{"formula": "MoSiC2", "sg": "R3m", "case": "substitutional aluminum impurity at the silicon site, 1/7 substitution", "xc": "DFT-PBEsol", "near-Fermi-level density of states (DOS, window half-width ≈ 0.4 eV) [states/eV per atom]": 0.433}
{"formula": "cubic palladium disulfide", "xc": "DFT-PBE", "density ρ [g cm⁻³]": 5.346, "mean nearest-neighbour distance [Å]": 2.213, "a-axis length [Å]": 5.962, "average distance between S and its 4 nearest neighbours [Å]": 2.412, "observed": "PdS2 (Pbca): density = 4.75 g/cm³"}
{"formula": "YAgIn", "sg": "I4mm", "xc": "DFT-PBE", "remark": "without LO-TO splitting", "highest-frequency Γ mode without LO–TO splitting [cm^-1]": 137}
{"formula": "Hg3Bi2S2Cl8", "sg": "C2/m", "case": "substitutional lead impurity at the bismuth site, Pb doping level: 16.7%", "xc": "r²SCAN+D3(BJ)", "net μ_spin per cell [μB]": 1, "largest single-site spin moment (m_max) [μB]": 0.161}
{"formula": "Bi3SbS2Te4", "sg": "Cm", "case": "nanosheet, number of layers: 1", "xc": "rev-vdW-DF2", "E_f [eV atom⁻¹]": -0.21}
{"formula": "Ga2AlPAs2", "sg": "P3m1", "xc": "DFT-PBEsol", "mean atomic volume [Å3/atom]": 22.2}
{"formula": "ordered Ga0.8Al0.2As (010)", "sg": "Cm", "case": "d_slab = 8.0 Å", "xc": "DFT (LDA)", "mean nearest-neighbour distance [Å]": 2.422, "film thickness t from the outermost nuclear positions [Å]": 6.503, "shortest interatomic distance d_min [Å]": 2.409}
{"formula": "In6AsSb5", "sg": "P-4m2", "case": "neutral As-on-Sb antisite (site 1 of 3), 24-atom cell, from the pure elements", "xc": "MACE-MPA-0 (machine-learned potential)", "formation energy [eV]": -0.18}
{"formula": "In2CS", "sg": "P3m1", "case": "under +1% of biaxial strain in the (0001) plane (on the ordered crystal's own axes)", "xc": "DFT-PBEsol", "a-axis length [Å]": 3.828, "c-axis length [Å]": 6.590}
{"formula": "ordered Ga0.5Al0.5N (11-20)", "sg": "P3m1", "case": "d_slab = 9.5 Å", "xc": "RPBE", "CBM depth below vacuum [eV]": 3.37}
{"formula": "bcc Fe", "sg": "Im-3m", "case": "(110) surface, 13.8 Å film", "xc": "DFT-PBE", "work function φ [eV]": 4.80, "observed": "work function = 5 eV (single crystal, (110) face, clean surface)"}
{"formula": "GaAl3Sb3As", "sg": "Amm2", "xc": "optB88-vdW", "remark": "doubtful: it includes the strain energy of another functional's geometry", "E_f [eV atom⁻¹]": -0.28}